Crystal, Symmetry, Case, Functional, Remark, Result
"loss of one H atom from adsorbed (CH3)3CNH2 to the Hf/N-terminated HfN(100) surface, leaving (CH3)3CNH* and H*", -, -, rev-vdW-DF2, not checked against measurements, reaction energy with each species adsorbed separately -0.41 eV
elementary step HCOOH* → HCO* + OH* on Ru(10-15) at an O precoverage of 8.9 nm⁻², -, 1.35 nm² cell, r2SCAN+rVV10//rev-vdW-DF2, "the same calculation in rev-vdW-DF2 missed its lab check on clean surfaces' barriers; the barrier may be too high, as the path starts above the reactants' lowest state; the layer rearranges into a higher form than its reference, and a lower one may exist; the search may have missed a lower arrangement of the layer; any barrier to entering the layer is left out", "apparent activation barrier, referenced to the gas-phase reactant 0.14 eV"
fluorinated monoclinic HfO2(-111) with a surface F density of 18.3 × 10¹⁴ cm⁻², -, "surface Hf atom (bonded to 3 O and 4 F, and to O of the adsorbate; 2.2 Å below the adsorbate-free surface's top heavy atom) beside intact adsorbed W(CO)6, coverage 0.76 per nm²", r2SCAN+rVV10, "the surface is metastable, as it has a lower form; a bond of the surface opens", smallest bonded Hf–O distance 1.95 Å; longest Hf–O bond 2.26 Å; smallest bonded Hf–F distance 2.04 Å; longest Hf–F bond 2.38 Å; d(Hf–O_ads) 2.43 Å
the aqueous equilibrium [CuBr(H2O)4]⁺ + Br⁻ ⇌ [CuBr2(H2O)3] + H2O, -, -, r2SCAN-D4/SMD//B3LYP-D4 with 12 explicit outer waters, the same calculation in ωB97M-V/SMD missed its lab check; the method's mean absolute error on like measurements is 2.9 log units, log K for binding at 25 °C 0.9
amorphous oxide with a metal composition of In:Ga:Zn = 2:1:3, -, "In atom (bonded to 6 O; 3.69 Å from the defect) at interstitial H (charge -1; as H on metal; nearest metals Zn at 1.5 Å, Zn at 1.8 Å, Zn at 1.9 Å, Zn at 2.9 Å and Zn at 3.4 Å)", r2SCAN, "such values missed their lab check, which had only other elements; a learned potential made the glass; usually not the lowest form at this charge; includes a lasting rearrangement of the glass", nuclear quadrupole interaction constant C_Q(¹¹⁵In) 247 MHz; asymmetry η_Q of the quadrupole coupling tensor 0.46
"indium zinc oxide (amorphous, 1 In per 3 Zn)", -, "O atom (neighbours Zn at 2.05 Å (which has 5 O), In at 2.13 Å (6 O), In at 2.14 Å (6 O), In at 2.28 Å (6 O); 2.55 Å from the defect) at an O vacancy holding one H (charge -1; as H on metal; the missing O was bonded to 1 In and 3 Zn; nearest metals Zn at 1.3 Å, In at 2.0 Å, Zn at 2.1 Å, Zn at 2.3 Å and Zn at 3.1 Å)", r2SCAN, "such values missed their lab check; a learned potential made the glass; it may ionize in a larger cell; metals trap two of the electrons, and in HSE06 such forms are almost never as stable as charge +1", ¹⁷O NMR quadrupolar coupling parameter C_Q 2.64 MHz; asymmetry η_Q of the quadrupole coupling tensor 0.57
bcc Mo(110) / 4 atomic planes of CsCl-type NiAl(110) / bcc Mo(110) junction, -, "listed from the bottom up, matched at 6:4:6 surface cells, strained by up to 3.1%, each crystal's close-packed rows turned from the last one's by 16° then 16°", r2SCAN, an idealized interface, spacing between the terminal NiAl plane and the first plane of the upper Mo 2.30 Å; nearest-neighbor Al-Mo distance (shortest) across the upper NiAl/Mo interface 2.69 Å; nearest-neighbor Ni-Mo distance (shortest) across the upper NiAl/Mo interface 2.59 Å
gaseous Fe(C2H4)(CO)3, -, name: tricarbonyl(ethylene)iron, binary-encounter-Bethe (BEB) theory on G0W0 levels//ωB97X-D3(BJ), not checked against measurements; a ground state's spin is unsure, total ionization cross section at an incident electron energy of 50 eV 16.9 Å²; total ionization cross section at an incident electron energy of 70 eV 18.6 Å²; total ionization cross section at an incident electron energy of 100 eV 19.0 Å²; total ionization cross section at an incident electron energy of 200 eV 16.3 Å²; total ionization cross section at an incident electron energy of 500 eV 10.3 Å²; total ionization cross section at an incident electron energy of 1000 eV 6.43 Å²
an O vacancy near the interface of SiO2 on Si0.5Ge0.5(001) strained to Si, -, "0.9 Å into the Si0.5Ge0.5 from interface 1, total charge 0, reaction: Si-Si + H2O → Si-OH + H-Si", HISS + transition-state theory with a kT/h prefactor, one path at one site in one model; the bonds that change differ from those named; the reactants have a lower arrangement; not checked against measurements, log₁₀ of the forward reaction rate (s⁻¹) including zero-point energy at 125 °C 10.1; log₁₀ of the forward reaction rate (s⁻¹) including zero-point energy at 400 °C 11.5
4H-CSi, P63mc, "complex of scandium replacing silicon and the hydrogen interstitial, in its lowest form at each charge", r2SCAN, not checked against measurements, trap level E_t − E_v (0/-2) 2.17 eV; rate of change with pressure of E_T − E_V for the (0/-2) level 5 meV/GPa; rate of change with pressure of E_C − E_T for the (0/-2) level -2 meV/GPa
the gas-phase protolysis In(CH3)3 + CH3CH2OH → In(CH3CH2O)(CH3)2 + CH4, -, -, ωB97X-D3(BJ), -, "reaction entropy ΔS_r (298 K, 1 bar) -35.4 J/(mol K); reaction zero-point energy change ΔE_ZPE 0.3 kJ mol⁻¹"
NiF2(110) facet, -, "reaction Ni(Me2amd)* + F* → Ni vacancy + NiF(Me2amd)(g) (Me2amd = N,N'-dimethylacetamidinate) at a top Ni atom (originally bonded to 5 F), 1.20 nm² cell", HSE06-D3(BJ)//r2SCAN+rVV10, not checked against measurements, E_des of the etch product 5.47 eV
"indium gallium oxide (amorphous, 1 In per 1 Ga)", -, "O atom (bonded to 1 In and 2 Ga; 3.43 Å from the defect) at an O vacancy (charge 0; the missing O was bonded to 1 In and 2 Ga; nearest metals Ga at 1.5 Å, Ga at 1.7 Å, In at 2.3 Å, In at 3.5 Å and In at 3.6 Å)", r2SCAN, such values missed their lab check; a learned potential made the glass, ¹⁷O NMR quadrupolar coupling parameter C_Q -5.27 MHz; asymmetry η_Q of the quadrupole coupling tensor 0.80
"SiO2(101) (α-cristobalite, 4.9 single silanols/nm²)", -, "reaction O-Si(NCO)3* + NH3 → O-Si(NCO)2(NH2)* + HNCO (co-reactant's ligand exchange; following O-H* + Si(NCO)4 → O-Si(NCO)3* + HNCO; the grafted Si is bonded to one O of the surface), 1.63 nm² cell", rev-vdW-DF2//r2SCAN+rVV10, not checked against measurements; other bonds change too; the reference surface relaxed to a lower form, "ΔE from infinitely separated reactants to infinitely separated products 0.32 eV; energy change on going from infinitely separated reactants to surface-bound products, before any desorb -0.30 eV; volatile by-product desorption energy 0.62 eV"
amorphous Ga2O3, -, "O atom (bonded to 3 Ga; 3.44 Å from the defect) at an O vacancy holding one H (charge -1; as H on metal; the missing O was bonded to 3 Ga; nearest metals Ga at 1.7 Å, Ga at 1.9 Å, Ga at 2.1 Å, Ga at 3.1 Å and Ga at 3.3 Å)", r2SCAN, such values missed their lab check; a learned potential made the glass; metals trap two of the electrons; includes a lasting rearrangement of the glass, ¹⁷O NMR quadrupolar coupling parameter C_Q 5.73 MHz; asymmetry η_Q of the quadrupole coupling tensor 0.17
B diffusion along the Σ3 (110) twist grain boundary in bcc Mo, -, -, r2SCAN, this method missed its lab check, "total activation energy for diffusion along [1-12] 1.68 eV; total activation energy for diffusion along [1-1-1] 1.93 eV; activation energy difference relative to bulk diffusion, along the easiest direction 0.40 eV; ΔQ + E_seg for the direction of lowest activation energy, with ΔQ = Q_gb − Q_bulk -0.87 eV"
"gallium zinc oxide (amorphous, 2 Ga per 1 Zn)", -, "O atom (bonded to 2 Ga and 1 Zn at 1.83 to 1.95 Å) (the 2nd highest in coupling of 4 such), defect-free, quenched sample 6", r2SCAN, such values missed their lab check; a learned potential made the glass, ¹⁷O NMR quadrupolar coupling parameter C_Q 5.43 MHz; asymmetry η_Q of the quadrupole coupling tensor 0.46
Mg-Zr co-doped wurtzite GaN with 16.7% Mg and 16.7% Zr on the cation sites, -, "(0001) film at +2% biaxial strain, one quasi-random Ga32Mg8Zr8N48 cell, uniform polarization reversal through the layered hexagonal structure", HSE06 on r2SCAN+rVV10 geometries, -, calculated band gap (at the transition state) 2.38 eV
"fully H-terminated diamond(111), one H per top-layer C", -, "Mo atom (in ClMoO2; bonded to 2 O and Cl, and to C of the surface) of the adsorbed product of the step C-H* + MoO2Cl2 → C-MoO2Cl* + HCl, coverage 1.14 per nm²", r2SCAN ΔSCF on r2SCAN+rVV10 geometries, "not checked against measurements; the product may have lower forms; less sure, as electrons probably drifted into a level that the hole pulls down; less sure for a transition metal in a compound", "chemical shift of the molybdenum 3d5/2 binding energy relative to Mo with 2 O and 2 Cl neighbours in MoO2Cl2 vapour -4.11 eV; Mo 3d5/2 XPS shift, final-state part (ref. Mo bonded to 2 O and 2 Cl in MoO2Cl2 gas) -2.43 eV"
Si(001) 2x1 (rest of the surface covered with Cl), -, "reaction P(SiH3)3(g) → P(SiH3)2* + SiH3* (dissociative adsorption) at the two atoms of one dimer (bare Si and bare Si), 2.36 nm² cell", HSE06-D3(BJ)//r2SCAN+rVV10, r2SCAN+rVV10 missed its lab check on barriers, E(TS) − E(adsorbed reactants) 0.32 eV; saddle-point energy relative to the reactant asymptote -1.38 eV; activation barrier for the reverse reaction 1.16 eV; overall ΔE‡ (greatest rise from any state to any that follows it) 0.32 eV
normal As–As bond plus one extra S atom near the interface of Al2O3 with As-terminated In0.5Ga0.5As(001), -, "1.2 Å into the In0.5Ga0.5As from interface 1, the upper As-terminated (001) face of In0.5Ga0.5As against Al2O3", r2SCAN, one site in one model; shallow levels aren't counted; the passivant doesn't stay bonded at the defect; includes a wider rearrangement of the stack, preferred charge state in the p-type limit (Fermi level at the In0.5Ga0.5As VBM) 1 e; stable charge state for the Fermi level at the In0.5Ga0.5As conduction band minimum 0.00 e
gas-phase reaction CoCp2 + Si(OCH3)(OSiH3)3 → Co(CH3O)Cp + Si(OSiH3)3(cyclo[CHCHCHCHCH]), -, second reactant: a molecular model of a methoxy group; surface modeled: silica, transition-state theory with Eckart tunneling on PW6B95-D3(BJ)//ωB97X-D3(BJ), "not checked against measurements; another of the model's groups binds in the highest saddle, which may lie too low; needs a change of spin, so may be far slower; another path, which needs no crossing of spins, may set the rate", log₁₀ k_∞(100 °C) on the quartet PES (k_∞ in cm³ molecule⁻¹ s⁻¹) -34.3; log₁₀ k_∞(200 °C) on the quartet PES (k_∞ in cm³ molecule⁻¹ s⁻¹) -30.3; log₁₀ k_∞(300 °C) on the quartet PES (k_∞ in cm³ molecule⁻¹ s⁻¹) -27.8; log₁₀ k_∞(400 °C) on the quartet PES (k_∞ in cm³ molecule⁻¹ s⁻¹) -26.0
low-density non-crystalline InGaZnO4 (mass density 5.24 g/cm³), -, "O atom (neighbours Ga at 1.80 Å (which has 4 O), Zn at 1.91 Å (2 O), In at 2.12 Å (5 O); 3.22 Å from the defect) at an O vacancy (charge 0; the missing O was bonded to 2 In, 1 Ga and 1 Zn; nearest metals Ga at 1.6 Å, Zn at 1.7 Å, In at 2.5 Å, In at 3.2 Å and Ga at 3.8 Å), 1 eV broadening, energy scale calibrated to ZnO's measured peak", LAK with a full core hole on r2SCAN geometries, such values missed their lab check; a learned potential made the glass, oxygen K-edge XAS onset (0.25 Mb cross-section threshold) 531.27 eV; centroid energy of the O K-edge absorption spectrum between 528 and 548 eV 538.87 eV; O K-edge XANES peak energy (peak 1 of 3) 533.7 eV; position of the 2nd of 3 oxygen K-edge absorption peaks 540.6 eV; energy of the 3rd of 3 peaks in the O K-edge XAS spectrum 543.7 eV
amorphous Al2O3 capacitor with TaN(001) electrodes, -, Ta atom (bonded to 1 O at 1.90 Å and 5 N at 2.11 to 2.29 Å; in the electrode's outer plane) in a stack, r2SCAN ΔSCF, "atoms' shifts narrowly missed their lab check; one small model of the interface; the stack has a lower, rebuilt form", Ta 4f XPS binding energy difference (solid vs. Fermi level minus gas-phase TaF5 vs. vacuum level) -10.96 eV; ΔE_B(Ta 4f) relative to the mean line inside the electrode 0.81 eV
Ga on As's site near the interface of HfO2 on GaAs(110), -, "5.2 Å into the GaAs from interface 1, the upper (110) face of GaAs against HfO2, at a site bonded to 4 Ga", HISS, one site in one model; the same calculation in HSE06 missed its lab check, effective Hubbard correlation energy U of the defect at charge 0 0.55 eV; effective Hubbard correlation energy U of the defect at charge -1 0.10 eV
amorphous In-Ga-Zn oxide (In:Ga:Zn = 2:3:1), -, "O atom (bonded to 1 In and 2 Ga; 3.67 Å from the defect) at interstitial H (charge -1; as a hydroxyl; nearest metals Ga at 2.4 Å, Ga at 2.8 Å, Zn at 2.8 Å, In at 2.9 Å and In at 3.1 Å)", HSE06 on r2SCAN geometries, "such values missed their lab check; a learned potential made the glass; it may ionize in a larger cell; metals trap two of the electrons, and in HSE06 such forms are almost never as stable as charge +1; includes a lasting rearrangement of the glass", ¹⁷O NMR quadrupolar coupling parameter C_Q 5.43 MHz
wurtzite GaN, P63mc, "Al on Ga's site next to Ca on Ga's site, charge 0, spin 1/2, about C1 symmetry, nucleus: Ga with 4 N at 1.92 to 1.96 Å, 1.96 Å from the atom with the most spin", DD-PBE0 on HSE06 geometries, -, e²qQ/h for ⁶⁹Ga 20.5 MHz; spin density integrated over the atom's Voronoi cell -0.007 electrons
AlSb, F-43m, "Si on Al's site at the Sb core of the 30° Shockley partial, Burgers vector 1/6⟨112⟩, line along ⟨110⟩, glide plane (111), core structure: glide set, with its core atoms paired along the line, one defect per 17.5 Å of line", r2SCAN, "not checked against measurements; includes the potential of a charged line, which depends on the cell", core-site defect level (+1/-1) above bulk E_v 0.53 eV
orthorhombic HfSi, Pnma, complex of the carbon interstitial and a missing hafnium atom, RPBE, not checked against measurements, "relative formation energy of C (most stable site = 0) under extreme Hf-rich conditions, at which a native defect forms at no energy cost 5.40 eV; relative formation energy of C (most stable site = 0) under extreme Si-rich conditions, at which a native defect forms at no energy cost 0.21 eV; formation energy relative to the most stable C site, at the midpoint of the chemical potential range 2.02 eV"
gas-phase ion-pair formation e⁻ + PhPO3H2 → Ph⁺ + PO(OH)2⁻ + e⁻, -, parent molecule: phenylphosphonic acid, CCSD(T)//ωB97X-D3(BJ), not checked against measurements, thermochemical threshold at 0 K 10.24 eV
Ge(100)-(2×1):H (one H on each dimer atom) after adsorbing 0.8 HCl per nm², -, 1.28 nm² cell, r2SCAN+rVV10, "a rebuilt layer, which a real surface needn't reach", broken back-bond count per simulation cell 1
baddeleyite (O2Zr), -, "complex of gallium replacing zirconium and nitrogen replacing oxygen, charge +4, at a 3-fold site of O, C1 symmetry, local vibrational mode: the highest of 3, mainly a stretch of O-N", r2SCAN, the structure may be metastable in r2SCAN, KE(defect N)/KE(mode) 0.57; mode kinetic energy fraction on O at 1.23 Å from the defect's N 0.42